RPBE ΔSCF on r2SCAN+rVV10 geometries run on pristine Rh(111), surface Rh atom (bonded to H and 9 Rh, and to S of the adsorbate; 0.1 Å above the adsorbate-free surface's top heavy atom) beside reacted BuSH (split into C4H9S (on Rh) and H (on Rh)), coverage 1.01 per nm² (remark: its lab check passed, but had no case like this; other products may be lower) finished: Fermi-referenced Rh 3d5/2 XPS binding energy calibrated to a single measured peak = 307.11 eV, Rh 3d5/2 CLS relative to the substrate component = -0.11 eV
transition-state theory on rev-vdW-DF2//r2SCAN+rVV10 run on bare C54-TiSi2(001), reaction [C4H9O3P]* + Ru(tmm)(CO)3 → [C4H9O3P]Ru(tmm)(CO)2* + CO (Ru(tmm)(CO)3 = tricarbonyl(trimethylenemethane)ruthenium) at a full inhibitor layer of butylphosphonic acid (bound by BuPO3H2 → PC4H10O3* + H*; 3.8 per nm²), 1.57 nm² cell, gas at 10 Pa (remark: not checked against measurements; the slab has a lower form; with estimated vibrations) finished: lg(r_net / s⁻¹) per site, competing pathways excluded, T = 150 °C = -21.8, lg(r_net / s⁻¹) per site, competing pathways excluded, T = 250 °C = -18.1, lg(r_net / s⁻¹) per site, competing pathways excluded, T = 350 °C = -15.5